Relaxed structures from a DFT study of these cases:
- an O vacancy with added F near the interface of SiO2 on Si(001) (model 3)
- an O vacancy near the interface of SiO2 on Si(001) (model 3)

They can include metastable forms and reference structures, such as a clean host or a free molecule. Learned potentials proposed many of the starting structures, and made any amorphous part.

A periodic cell (FH6O68Si133, charge -1), relaxed in r2SCAN:
208
Lattice="10.8886 0 0 0 10.8886 0 0.5359 0.1607 30.0152" pbc="T T T"
O 2.827 8.188 0.136
O 8.328 2.699 0.242
Si 4.421 4.111 0.566
Si 1.674 7.094 0.585
Si 3.954 9.308 0.591
Si 1.29 1.258 0.681
Si 7.254 1.548 0.737
Si 9.15 9.085 0.742
Si 9.445 3.76 0.835
Si 7.465 7.36 0.762
Si 2.842 5.401 1.82
Si 2.843 0.022 1.945
Si 5.588 8.2 1.929
Si 5.678 2.767 2.016
Si 8.333 5.506 1.97
Si 0.107 8.195 1.961
Si 8.303 10.837 2.083
Si 0.056 2.59 2.164
Si 4.231 6.752 3.25
Si 4.237 1.382 3.306
Si 1.505 4.074 3.298
Si 1.472 9.56 3.336
Si 6.984 4.147 3.385
Si 9.729 6.781 3.373
Si 6.85 9.556 3.401
Si 9.637 1.252 3.513
Si 2.865 8.144 4.631
Si 2.869 2.731 4.682
Si 0.18 5.42 4.728
Si 5.568 5.46 4.715
Si 8.292 8.16 4.688
Si 5.541 0.037 4.754
Si 8.301 2.728 4.753
Si 0.157 10.836 4.812
Si 1.515 1.37 6.088
Si 6.925 1.385 6.11
Si 4.22 4.087 6.075
Si 9.692 4.068 6.095
Si 1.533 6.806 6.065
Si 6.941 6.815 6.081
Si 4.186 9.512 6.061
Si 9.643 9.487 6.113
Si 8.311 5.436 7.432
Si 0.143 8.137 7.442
Si 5.572 8.18 7.44
Si 2.85 10.88 7.444
Si 0.151 2.71 7.468
Si 5.574 2.743 7.459
Si 2.875 5.451 7.452
Si 8.298 10.893 7.456
Si 4.211 1.369 8.792
Si 9.664 1.356 8.839
Si 1.517 4.077 8.815
Si 6.955 4.091 8.821
Si 4.232 6.815 8.832
Si 9.679 6.779 8.804
Si 1.483 9.519 8.809
Si 6.923 9.545 8.817
Si 8.299 8.149 10.133
Si 2.884 2.724 10.182
Si 8.301 2.729 10.206
Si 11.038 5.421 10.171
Si 5.608 5.452 10.191
Si 2.852 8.182 10.188
Si 5.557 10.929 10.167
Si 11.027 10.872 10.193
Si 1.528 1.353 11.536
Si 1.512 6.77 11.537
Si 9.633 9.49 11.513
Si 4.202 9.586 11.54
Si 6.887 1.396 11.564
Si 4.256 4.084 11.559
Si 9.687 4.088 11.564
Si 6.972 6.815 11.554
Si 5.59 8.226 12.841
Si 8.221 10.839 12.832
Si 11.072 2.711 12.883
Si 2.921 5.452 12.917
Si 8.335 5.455 12.945
Si 10.97 8.084 12.857
Si 5.575 2.772 13.015
Si 2.864 10.925 12.971
Si 9.608 1.314 14.086
Si 4.295 6.894 14.236
Si 1.445 9.433 14.154
Si 1.575 4.059 14.259
Si 6.896 9.527 14.292
Si 4.215 1.407 14.418
Si 6.98 4.167 14.374
Si 9.672 6.793 14.367
Si 10.895 10.755 15.406
Si 8.394 2.678 15.554
Si 11.113 5.388 15.631
Si 2.825 8.174 15.556
Si 5.787 5.778 15.691
Si 8.267 8.195 15.684
Si 5.587 10.897 15.727
Si 3.058 2.978 15.795
O 1.075 0.898 16.105
Si 10.122 3.639 16.824
Si 4.237 4.64 16.897
Si 1.797 6.567 16.938
Si 4.012 9.611 16.95
Si 9.419 9.766 16.934
Si 7.281 1.164 16.961
Si 0.834 1.992 17.28
O 2.347 2.602 17.281
Si 6.938 7.137 17.323
O 3.029 5.616 17.459
O 8.367 10.921 17.46
H 3.089 10.555 17.641
O 5.053 4.024 18.158
H 9.704 4.032 18.181
O 1.085 7.216 18.247
O 6.795 2.033 18.251
O 10.014 9.005 18.254
Si 5.404 8.537 18.461
O 11.213 1.16 18.571
Si 6.351 3.443 18.922
O 7.592 4.493 18.949
O 9.576 6.467 19.023
Si 10.635 7.702 19.012
O 6.008 9.864 19.243
Si 8 6.056 19.254
O 4.874 7.531 19.648
Si 10.944 1.27 20.17
O 5.876 3.165 20.414
O 9.355 1.273 20.536
O 11.069 8.186 20.488
O 0.726 2.665 20.587
O 4.642 0.852 20.682
Si 5.654 10.485 20.711
O 7.721 6.349 20.822
O 0.695 10.826 20.851
O 3.285 3.031 21.018
Si 4.731 2.378 21.233
O 7.027 0.148 21.329
O 1.629 5.055 21.292
Si 4.652 7.736 21.264
Si 1.798 3.441 21.514
Si 10.892 9.478 21.459
Si 8.586 0.331 21.63
O 3.107 7.343 21.555
O 4.94 9.31 21.565
O 9.297 9.768 21.575
O 5.638 6.868 22.182
Si 2.314 6.138 22.295
Si 7.152 6.23 22.405
O 6.906 4.615 22.713
O 5.245 2.475 22.759
O 0.638 9.17 22.898
O 1.455 2.941 23.007
O 8.736 0.985 23.089
O 3.427 5.26 23.082
O 1.25 6.691 23.359
Si 6.161 3.511 23.628
H 1.851 3.361 23.779
O 9.705 7.554 23.89
Si 11.245 7.927 23.927
Si 8.042 1.231 24.527
O 7.2 2.608 24.477
Si 8.224 7.013 24.533
Si 3.838 5.104 24.627
O 5.167 4.215 24.687
O 7.082 10.864 24.91
F 6.667 6.48 25.013
O 2.607 4.239 25.269
O 3.957 6.554 25.302
O 8.932 5.772 25.446
O 0.924 8.349 25.391
O 7.987 8.447 25.443
H 2.465 10.361 25.471
O 9.259 1.427 25.579
O 5.394 8.854 25.747
Si 6.88 9.536 25.849
O 0.715 2.66 26.188
Si 1.903 9.28 26.29
Si 4.48 7.658 26.365
Si 1.994 3.557 26.593
Si 10.105 2.237 26.682
Si 8.978 5.214 26.937
O 3.122 8.384 26.914
O 9.332 3.614 27.055
O 3.132 2.625 27.269
O 5.316 4.141 27.385
O 6.961 10.154 27.38
O 1.041 9.96 27.497
O 1.617 4.748 27.613
O 5.256 6.839 27.553
O 5.381 1.429 27.715
O 7.578 5.464 27.722
O 10.158 6.019 27.756
O 10.313 1.193 27.921
Si 4.581 2.813 27.956
Si 6.002 5.478 28.024
Si 6.178 0.203 28.434
Si 11.005 10.751 28.548
Si 0.57 5.516 28.564
O 9.912 9.724 29.188
O 1.384 6.72 29.286
H 7.722 7.276 29.346
O 5.128 10.171 29.275
O 7.226 0.906 29.452
O 4.412 3.108 29.552
H 2.358 2.369 29.718
O 10.952 4.445 29.662
O 5.792 5.346 29.653
O 0.978 0.298 29.854

A periodic cell (FH6O68Si133, charge +1), relaxed in r2SCAN:
208
Lattice="10.8886 0 0 0 10.8886 0 0.5359 0.1607 30.0152" pbc="T T T"
O 2.821 8.208 0.168
O 8.33 2.729 0.266
Si 1.671 7.119 0.638
Si 1.298 1.283 0.727
Si 4.391 4.113 0.681
Si 3.934 9.332 0.652
Si 7.257 1.601 0.819
Si 7.459 7.391 0.774
Si 9.15 9.108 0.751
Si 9.455 3.783 0.863
Si 2.816 5.423 1.878
Si 2.838 0.048 1.995
Si 8.333 5.534 1.975
Si 0.094 8.223 1.987
Si 5.584 8.219 1.95
Si 5.676 2.788 2.096
Si 8.308 10.856 2.104
Si 0.053 2.61 2.195
Si 1.487 4.09 3.337
Si 4.225 6.777 3.275
Si 4.231 1.395 3.353
Si 6.99 4.188 3.415
Si 9.717 6.803 3.388
Si 1.456 9.582 3.363
Si 6.845 9.577 3.414
Si 9.631 1.27 3.536
Si 2.851 8.163 4.643
Si 2.855 2.748 4.706
Si 0.159 5.439 4.744
Si 5.558 5.485 4.734
Si 8.279 8.178 4.695
Si 5.535 0.046 4.775
Si 8.29 2.748 4.767
Si 0.143 10.854 4.832
Si 1.501 1.386 6.098
Si 6.911 1.402 6.116
Si 4.207 4.106 6.081
Si 9.677 4.085 6.104
Si 1.516 6.822 6.068
Si 6.927 6.838 6.086
Si 4.171 9.527 6.066
Si 9.625 9.502 6.118
Si 2.855 5.465 7.447
Si 8.29 5.452 7.425
Si 11.011 8.148 7.437
Si 5.552 8.195 7.435
Si 2.833 10.891 7.44
Si 0.134 2.723 7.465
Si 5.553 2.755 7.457
Si 8.278 10.905 7.453
Si 4.186 1.38 8.784
Si 9.644 1.368 8.823
Si 1.496 4.088 8.802
Si 6.934 4.105 8.802
Si 4.211 6.83 8.813
Si 9.655 6.791 8.791
Si 1.462 9.531 8.792
Si 6.898 9.557 8.804
Si 11.007 5.423 10.145
Si 8.271 8.159 10.112
Si 5.531 10.935 10.147
Si 2.853 2.731 10.166
Si 8.277 2.741 10.174
Si 5.582 5.464 10.159
Si 2.827 8.189 10.159
Si 11.004 10.881 10.167
Si 1.488 1.361 11.513
Si 6.867 1.407 11.521
Si 4.233 4.098 11.516
Si 9.656 4.089 11.536
Si 1.482 6.774 11.489
Si 6.945 6.816 11.521
Si 9.608 9.503 11.477
Si 4.169 9.591 11.507
Si 10.938 8.082 12.798
Si 5.558 8.223 12.794
Si 8.206 10.864 12.788
Si 11.017 2.704 12.863
Si 2.877 5.447 12.86
Si 8.3 5.451 12.909
Si 2.823 10.924 12.929
Si 5.558 2.783 12.952
Si 9.557 1.321 14.099
Si 1.39 9.435 14.096
Si 1.53 4.057 14.202
Si 4.239 6.889 14.163
Si 6.873 9.545 14.209
Si 4.189 1.427 14.327
Si 6.958 4.144 14.335
Si 9.649 6.79 14.304
Si 10.859 10.743 15.38
Si 2.781 8.18 15.477
Si 8.348 2.684 15.595
Si 11.08 5.389 15.577
Si 5.713 5.736 15.592
Si 8.264 8.229 15.583
Si 5.569 10.931 15.617
Si 3.019 2.962 15.705
O 1.08 0.837 16.09
Si 10.149 3.618 16.791
Si 4.151 4.626 16.81
Si 3.971 9.68 16.788
Si 1.766 6.576 16.856
Si 9.378 9.767 16.91
Si 7.213 1.125 16.955
Si 6.862 7.15 17.107
Si 0.851 1.966 17.224
O 2.362 2.572 17.222
O 2.971 5.604 17.405
O 8.312 10.905 17.466
H 3.096 10.581 17.588
O 4.892 3.947 18.128
H 9.867 3.989 18.197
O 1.065 7.236 18.173
Si 5.335 8.555 18.231
O 6.611 1.894 18.321
O 9.959 9.008 18.25
O 7.548 4.355 18.379
O 0.36 1.178 18.556
Si 6.281 3.417 18.691
Si 7.996 5.908 18.78
O 9.535 6.428 18.831
Si 10.598 7.672 18.914
O 6.037 9.758 19.135
O 4.557 7.571 19.306
Si 11.01 1.143 20.145
O 5.948 3.544 20.411
O 7.628 5.768 20.387
O 11.003 8.034 20.44
O 9.423 1.11 20.537
O 4.93 0.838 20.617
Si 5.771 10.301 20.634
O 0.811 2.478 20.721
O 0.773 10.655 20.723
O 3.399 2.949 20.934
Si 4.503 7.56 20.918
Si 4.836 2.336 21.199
Si 6.481 5.112 21.276
O 7.142 10.744 21.324
O 1.688 4.877 21.44
O 5.365 6.243 21.402
O 5.038 9.041 21.407
Si 10.994 9.338 21.403
O 3.019 7.25 21.477
Si 1.916 3.267 21.575
Si 8.675 0.182 21.652
O 9.44 9.657 21.73
Si 2.375 6.035 22.345
O 5.334 2.418 22.717
O 6.938 4.444 22.651
O 0.862 9.052 22.792
O 8.736 0.955 23.059
O 1.81 2.699 23.074
O 3.573 5.281 23.139
O 1.356 6.6 23.453
Si 6.223 3.387 23.687
H 2.088 3.214 23.841
F 7.528 7.144 23.806
Si 0.672 7.971 23.979
O 10 7.674 24.216
Si 8.161 1.152 24.548
O 7.243 2.496 24.528
O 5.307 4.215 24.703
Si 3.96 5.106 24.693
Si 8.634 7.266 24.934
O 7.289 10.738 24.973
O 2.729 4.252 25.314
O 1.33 8.497 25.338
O 4.178 6.543 25.365
O 9.405 1.418 25.53
O 8.751 5.808 25.62
O 5.592 8.775 25.776
H 2.779 10.531 25.754
O 8.168 8.429 25.959
Si 6.994 9.553 26.053
O 0.78 2.715 26.165
Si 2.154 9.384 26.423
Si 4.635 7.651 26.464
Si 2.047 3.596 26.633
Si 10.203 2.222 26.68
O 9.373 3.575 27.036
O 3.317 8.404 27.025
Si 8.991 5.152 27.088
O 3.139 2.642 27.331
O 5.292 4.183 27.458
O 6.959 10.24 27.508
O 1.654 4.807 27.611
O 5.452 6.845 27.612
O 1.14 9.929 27.561
O 5.378 1.474 27.759
O 10.196 6.013 27.766
O 10.415 1.17 27.892
O 7.624 5.316 27.916
Si 4.573 2.843 28.045
Si 6.043 5.443 28.177
Si 6.139 0.275 28.551
Si 0.609 5.528 28.61
Si 11.07 10.737 28.59
O 9.944 9.728 29.183
O 1.397 6.741 29.318
O 5.076 10.221 29.324
H 7.706 7.321 29.355
O 7.187 0.977 29.54
O 4.404 3.126 29.629
H 2.335 2.386 29.737
O 10.961 4.43 29.655
O 5.773 5.356 29.773
O 1.002 0.302 29.9

A periodic cell (FH6O68Si133, net moment 1 μB), relaxed in r2SCAN:
208
Lattice="10.8886 0 0 0 10.8886 0 0.5359 0.1607 30.0152" pbc="T T T"
O 2.808 8.191 0.138
O 8.317 2.704 0.243
Si 1.655 7.106 0.627
Si 3.927 9.307 0.645
Si 1.296 1.287 0.741
Si 4.395 4.106 0.667
Si 7.25 1.567 0.799
Si 7.455 7.377 0.797
Si 9.137 9.094 0.774
Si 9.429 3.77 0.851
Si 2.814 5.413 1.864
Si 2.837 0.03 1.986
Si 8.331 5.516 1.987
Si 0.09 8.209 1.988
Si 5.574 8.211 1.958
Si 5.678 2.772 2.077
Si 8.299 10.843 2.113
Si 0.044 2.616 2.186
Si 4.23 1.385 3.348
Si 1.489 4.084 3.337
Si 4.219 6.766 3.279
Si 6.988 4.167 3.419
Si 9.719 6.789 3.397
Si 1.459 9.567 3.364
Si 6.84 9.566 3.427
Si 9.629 1.268 3.534
Si 2.854 8.154 4.645
Si 2.858 2.739 4.7
Si 0.167 5.429 4.748
Si 5.558 5.473 4.732
Si 8.281 8.168 4.694
Si 5.533 0.042 4.778
Si 8.293 2.74 4.768
Si 0.146 10.848 4.825
Si 1.506 1.377 6.1
Si 6.918 1.395 6.121
Si 4.211 4.096 6.083
Si 9.683 4.073 6.11
Si 1.525 6.814 6.075
Si 6.934 6.828 6.09
Si 4.175 9.517 6.073
Si 9.63 9.493 6.117
Si 8.301 5.443 7.427
Si 2.867 5.457 7.449
Si 0.132 8.144 7.434
Si 5.562 8.188 7.438
Si 2.84 10.884 7.441
Si 0.142 2.716 7.467
Si 5.563 2.751 7.455
Si 8.289 10.898 7.451
Si 4.201 1.375 8.783
Si 9.653 1.36 8.829
Si 1.51 4.08 8.807
Si 6.948 4.095 8.81
Si 4.223 6.821 8.823
Si 9.669 6.785 8.794
Si 1.473 9.523 8.799
Si 6.914 9.551 8.809
Si 11.028 5.422 10.147
Si 8.29 8.154 10.109
Si 5.547 10.934 10.146
Si 2.873 2.727 10.162
Si 8.291 2.733 10.181
Si 5.599 5.455 10.167
Si 2.843 8.186 10.164
Si 11.017 10.874 10.17
Si 1.516 1.354 11.509
Si 6.879 1.4 11.536
Si 4.249 4.085 11.527
Si 9.68 4.086 11.536
Si 1.505 6.77 11.505
Si 6.966 6.816 11.524
Si 9.624 9.493 11.486
Si 4.189 9.591 11.512
Si 11.059 2.709 12.848
Si 10.964 8.086 12.81
Si 5.582 8.226 12.796
Si 8.218 10.846 12.794
Si 2.911 5.449 12.872
Si 8.327 5.452 12.903
Si 2.851 10.925 12.934
Si 5.564 2.771 12.971
Si 9.599 1.312 14.061
Si 1.431 9.434 14.112
Si 1.569 4.054 14.212
Si 4.28 6.897 14.183
Si 6.885 9.532 14.24
Si 6.977 4.152 14.324
Si 9.672 6.789 14.311
Si 4.202 1.411 14.37
Si 10.887 10.749 15.368
Si 8.378 2.674 15.525
Si 2.815 8.175 15.503
Si 11.11 5.392 15.576
Si 5.762 5.75 15.617
Si 8.279 8.205 15.612
Si 3.05 2.974 15.74
Si 5.584 10.905 15.67
O 1.076 0.868 16.096
Si 10.118 3.645 16.765
Si 4.219 4.632 16.843
Si 7.269 1.149 16.922
Si 1.801 6.562 16.872
Si 4.005 9.623 16.881
Si 9.408 9.765 16.892
Si 0.831 2.008 17.216
O 2.345 2.606 17.244
Si 6.916 7.134 17.204
O 3.025 5.615 17.429
O 8.35 10.907 17.448
H 3.112 10.537 17.65
O 5.016 4.01 18.134
H 9.736 4.015 18.144
O 6.752 1.981 18.25
O 1.091 7.21 18.201
O 9.994 9.003 18.239
Si 5.397 8.523 18.357
O 11.208 1.218 18.544
Si 6.311 3.406 18.861
O 7.564 4.452 18.902
Si 10.634 7.685 18.933
Si 7.999 6.02 19.043
O 9.573 6.442 18.963
O 6.018 9.795 19.237
O 4.819 7.501 19.546
Si 10.924 1.227 20.12
O 5.851 3.184 20.395
O 11.051 8.112 20.448
O 9.335 1.157 20.499
O 4.706 0.811 20.714
O 0.664 2.588 20.697
O 7.724 6.294 20.696
Si 5.672 10.407 20.692
O 0.707 10.767 20.746
O 3.264 2.95 21.031
Si 4.558 7.704 21.124
Si 4.737 2.35 21.21
O 1.601 4.949 21.416
Si 10.948 9.426 21.379
O 7.049 10.865 21.383
O 3.057 7.251 21.492
O 4.904 9.232 21.532
Si 8.608 0.236 21.623
Si 1.785 3.325 21.579
O 9.368 9.692 21.667
Si 6.933 6 22.031
O 5.543 6.753 22.038
Si 2.354 6.051 22.32
O 6.996 4.556 22.691
O 5.237 2.501 22.755
O 0.809 9.152 22.785
O 8.755 0.957 23.057
O 1.528 2.814 23.087
O 3.51 5.237 23.112
O 1.375 6.677 23.441
F 7.735 6.916 23.369
Si 6.193 3.455 23.635
H 1.971 3.229 23.835
Si 0.689 8.044 23.94
O 10.005 7.687 24.146
Si 8.113 1.191 24.51
O 7.23 2.552 24.464
O 5.332 4.33 24.679
Si 3.914 5.103 24.666
Si 8.673 7.222 24.829
O 7.187 10.79 24.911
O 2.728 4.21 25.313
O 4.066 6.565 25.319
O 1.269 8.57 25.327
O 9.336 1.403 25.536
O 8.709 5.788 25.518
O 7.951 8.376 25.639
O 5.447 8.807 25.723
H 2.776 10.548 25.79
Si 6.858 9.579 25.942
O 0.751 2.692 26.175
Si 4.536 7.646 26.437
Si 2.107 9.416 26.44
Si 2.034 3.564 26.635
Si 10.162 2.209 26.669
O 9.327 3.577 26.975
Si 8.967 5.149 27.03
O 3.23 8.385 27.034
O 3.13 2.61 27.326
O 5.29 4.146 27.422
O 6.93 10.186 27.43
O 5.396 6.824 27.537
O 1.639 4.785 27.599
O 1.087 9.962 27.559
O 5.376 1.435 27.743
O 10.196 6.011 27.654
O 7.592 5.365 27.818
O 10.352 1.175 27.895
Si 4.572 2.81 28.033
Si 6.008 5.433 28.128
Si 6.146 0.228 28.526
Si 0.579 5.525 28.577
Si 11.024 10.756 28.612
O 9.918 9.728 29.196
O 1.364 6.73 29.297
O 5.093 10.17 29.299
H 7.702 7.299 29.376
O 7.213 0.927 29.497
O 4.416 3.111 29.609
O 10.87 4.44 29.592
H 2.344 2.382 29.748
O 5.762 5.345 29.721
O 0.974 0.333 29.896

A periodic cell (FH6O68Si133, charge -1), relaxed in r2SCAN:
208
Lattice="10.8886 0 0 0 10.8886 0 0.5359 0.1607 30.0152" pbc="T T T"
O 2.846 8.217 0.196
O 8.369 2.748 0.287
Si 1.309 1.279 0.748
Si 4.391 4.151 0.704
Si 1.698 7.134 0.683
Si 9.164 9.13 0.749
Si 3.953 9.345 0.683
Si 7.266 1.648 0.841
Si 7.482 7.399 0.78
Si 9.51 3.773 0.905
Si 2.824 5.434 1.922
Si 2.846 0.049 2.021
Si 8.368 5.542 1.977
Si 0.104 8.245 2
Si 5.605 8.219 1.963
Si 5.691 2.829 2.116
Si 8.306 10.868 2.103
Si 0.068 2.578 2.244
Si 4.245 6.784 3.3
Si 4.247 1.41 3.36
Si 1.499 4.082 3.362
Si 7.018 4.208 3.432
Si 9.735 6.814 3.399
Si 1.468 9.586 3.389
Si 6.859 9.58 3.423
Si 9.627 1.253 3.566
Si 2.872 2.747 4.722
Si 5.578 5.492 4.75
Si 2.864 8.162 4.658
Si 8.291 8.181 4.7
Si 5.545 0.048 4.777
Si 8.299 2.749 4.778
Si 0.168 5.436 4.752
Si 0.149 10.846 4.854
Si 1.512 1.382 6.107
Si 6.921 1.398 6.121
Si 4.226 4.104 6.089
Si 9.688 4.08 6.113
Si 1.53 6.813 6.075
Si 6.943 6.844 6.098
Si 4.184 9.527 6.074
Si 9.635 9.49 6.132
Si 8.299 5.445 7.425
Si 2.868 5.455 7.449
Si 11.02 8.133 7.438
Si 5.563 8.192 7.441
Si 2.842 10.884 7.442
Si 0.144 2.717 7.468
Si 5.563 2.745 7.457
Si 8.287 10.897 7.452
Si 4.199 1.37 8.781
Si 9.653 1.356 8.821
Si 1.51 4.076 8.804
Si 6.946 4.091 8.797
Si 4.222 6.817 8.814
Si 9.664 6.777 8.792
Si 1.472 9.516 8.787
Si 6.911 9.549 8.809
Si 11.015 5.408 10.139
Si 8.281 8.143 10.108
Si 5.54 10.924 10.142
Si 2.865 2.715 10.16
Si 8.284 2.725 10.166
Si 5.59 5.44 10.151
Si 2.832 8.174 10.151
Si 11.012 10.862 10.157
Si 1.504 1.336 11.498
Si 6.874 1.394 11.516
Si 4.243 4.074 11.516
Si 9.667 4.068 11.525
Si 1.488 6.757 11.482
Si 6.95 6.792 11.507
Si 9.622 9.483 11.474
Si 4.176 9.575 11.494
Si 11.037 2.681 12.838
Si 2.881 5.429 12.846
Si 10.952 8.063 12.799
Si 5.55 8.191 12.77
Si 8.211 10.841 12.771
Si 8.305 5.425 12.889
Si 2.832 10.899 12.92
Si 5.558 2.752 12.957
Si 9.582 1.296 14.064
Si 1.417 9.406 14.103
Si 1.548 4.026 14.184
Si 4.229 6.872 14.155
Si 6.874 9.502 14.171
Si 4.191 1.381 14.337
Si 6.956 4.13 14.319
Si 9.652 6.76 14.284
Si 10.865 10.708 15.361
Si 8.361 2.655 15.536
Si 11.088 5.356 15.544
Si 2.791 8.153 15.512
Si 8.236 8.176 15.547
Si 5.705 5.73 15.567
Si 5.566 10.845 15.6
Si 3.034 2.942 15.707
O 1.067 0.803 16.093
Si 10.133 3.602 16.754
Si 4.183 4.602 16.817
Si 7.229 1.074 16.857
Si 1.753 6.527 16.865
Si 4.008 9.604 16.868
Si 9.372 9.7 16.856
Si 6.85 7.113 17.099
Si 0.83 1.955 17.207
O 2.343 2.557 17.201
O 2.979 5.573 17.389
O 8.326 10.857 17.385
H 3.107 10.565 17.562
O 6.608 1.85 18.144
O 4.959 3.942 18.081
H 9.861 3.996 18.149
O 1.004 7.13 18.177
O 9.939 8.924 18.182
Si 5.372 8.506 18.381
O 11.203 1.203 18.542
O 7.589 4.273 18.469
Si 6.295 3.323 18.742
Si 7.89 5.867 18.798
O 9.46 6.368 18.879
Si 10.532 7.594 18.913
O 6.034 9.78 19.21
O 4.706 7.539 19.522
Si 10.947 1.203 20.136
O 7.198 6.046 20.219
O 5.935 3.113 20.289
O 10.963 8.049 20.407
O 9.36 1.195 20.516
O 4.686 0.806 20.648
O 0.751 2.538 20.693
Si 5.665 10.407 20.672
O 0.681 10.696 20.701
O 3.335 3.007 20.907
Si 4.786 2.353 21.136
Si 4.597 7.667 21.154
Si 10.872 9.371 21.338
O 7.031 10.949 21.334
O 1.635 4.949 21.382
Si 1.876 3.335 21.529
O 3.052 7.29 21.529
O 4.917 9.234 21.505
Si 8.594 0.251 21.605
O 9.299 9.686 21.558
Si 7.167 6.12 21.895
O 5.589 6.731 21.989
Si 2.322 6.083 22.318
O 6.965 4.556 22.53
O 5.243 2.502 22.683
O 0.688 9.115 22.766
O 1.695 2.8 23.044
O 8.79 0.893 23.071
O 3.461 5.284 23.142
O 1.242 6.653 23.385
Si 6.231 3.513 23.501
H 2.131 3.254 23.771
Si 0.533 8 23.921
O 9.847 7.74 24.176
F 7.238 7.128 24.347
O 7.23 2.563 24.367
Si 8.131 1.235 24.498
O 5.357 4.308 24.623
Si 3.993 5.149 24.647
O 7.28 10.826 25.012
Si 8.61 7.343 25.103
O 4.197 6.607 25.31
O 1.202 8.499 25.3
O 2.805 4.289 25.364
O 9.344 1.541 25.526
H 2.669 10.535 25.634
O 8.93 5.917 25.785
O 5.623 8.853 25.845
O 0.76 2.774 26.139
O 8.248 8.573 26.105
Si 7.02 9.651 26.102
Si 2.082 9.389 26.336
Si 4.628 7.702 26.419
Si 2.02 3.663 26.62
Si 10.191 2.279 26.671
O 3.277 8.445 26.932
O 9.404 3.626 27.147
Si 8.991 5.191 27.221
O 3.04 2.703 27.426
O 5.21 4.221 27.47
O 1.123 9.939 27.526
O 1.55 4.89 27.552
O 5.387 6.884 27.608
O 6.962 10.346 27.556
O 5.293 1.509 27.788
O 10.42 1.192 27.859
O 7.548 5.324 27.913
Si 4.503 2.885 28.074
O 10.098 6.034 28.069
Si 5.971 5.482 28.169
Si 6.106 0.347 28.58
Si 11.079 10.766 28.559
Si 0.615 5.53 28.695
O 9.96 9.767 29.189
O 1.448 6.733 29.368
H 7.708 7.324 29.367
O 5.082 10.26 29.368
O 7.138 1.085 29.562
O 4.399 3.157 29.668
H 2.367 2.424 29.82
O 11.107 4.379 29.752
O 5.724 5.408 29.774
O 1.036 0.334 29.857
